Simulation summary

monoclinic Zr5C4N in No. 12, V_Zr[0] (site 1 of 3), 30-atom cell, chemical potentials of the pure elements
functional: SG4
remark: doubtful: it includes the strain energy of another functional's geometry
formation enthalpy: 10.0 eV

orthorhombic NiAu5Cu6 in No. 65, V_Au[0] (site 1 of 3), 36-atom cell, chemical potentials of the pure elements
functional: r2SCAN+rVV10+SOC
remark: doubtful: it includes the strain energy of another functional's geometry
formation enthalpy: 1.3 eV

tetragonal TiSi4C5 in No. 82, Si_C[0] (next to 3 Si and 1 Ti), 40-atom cell, chemical potentials of the pure elements
functional: r2SCAN+D3(BJ)
formation enthalpy: 3.6 eV

AlTiTaO6 in P42nm, neutral Al vacancy, 36-atom cell, from the pure elements
functional: DFT-r2SCAN
formation enthalpy: 13.3 eV

tetragonal La2AsTe in No. 123, As_Te[0], 32-atom cell, chemical potentials of the pure elements
functional: DFT-r2SCAN
formation enthalpy: -0.4 eV

tetragonal ordered In0.25Ga0.25Al0.5N in No. 121, V_Ga[0], 32-atom cell, chemical potentials of the pure elements
functional: PBEsol+D3(BJ)
remark: doubtful: it includes the strain energy of another functional's geometry
formation enthalpy: 7.8 eV

rhombohedral In7AsSb6 in No. 160, V_Sb[0] (site 5 of 6), 42-atom cell, chemical potentials of the pure elements
functional: SevenNet-0 (machine-learned potential)
formation enthalpy: 1.4 eV

In3Ga5Se6S2 in P3m1, neutral In vacancy (site 1 of 3), 48-atom cell, from the pure elements
functional: PET-OMat-S+D3(BJ) (machine-learned potential)
formation enthalpy: 1.9 eV

triclinic InGa6Sb7 in No. 1, Sb_i[0], 28-atom cell, chemical potentials of the pure elements
functional: DFT-r2SCAN
remark: doubtful
formation enthalpy: 3.6 eV

tetragonal YPd7Si2 in No. 139, H_i[0], 30-atom cell, chemical potentials of the pure elements
functional: SevenNet-l3i5 (machine-learned potential)
formation enthalpy: 0.1 eV

hexagonal Zr2PtGa3 in No. 194, V_Pt[0], 36-atom cell, chemical potentials of the pure elements
functional: PET-OMat-S (machine-learned potential)
formation enthalpy: 2.9 eV

tetragonal ordered Hf2Ge0.5Si0.5 in No. 97, V_Ge[0], 24-atom cell, chemical potentials of the pure elements
functional: vdW-DF-cx
remark: doubtful: it includes the strain energy of another functional's geometry
formation enthalpy: 3.7 eV

Sr2Rh5Ge4 in Fmmm, neutral Ge-on-Rh antisite (site 3 of 3), 33-atom cell, from the pure elements
functional: MACE-MPA-0 (machine-learned potential)
formation enthalpy: 1.5 eV

orthorhombic Mg4Sn3 in No. 71, Sn_i[0], 35-atom cell, Mg-rich growth conditions
functional: r2SCAN+rVV10
remark: doubtful: it includes the strain energy of another functional's geometry
formation enthalpy: 1.6 eV

tetragonal ordered Zr0.5Ti0.5CuSi2 in No. 99, V_Si[0] (next to 4 Si, 2 Ti and 2 Zr), 32-atom cell, chemical potentials of the pure elements
functional: PET-OMAD-S (machine-learned potential)
formation enthalpy: 2.3 eV

tetragonal WMo14Al in No. 123, V_Mo[0] (site 3 of 5), 32-atom cell, chemical potentials of the pure elements
functional: DFT-PBEsol
formation enthalpy: 3.7 eV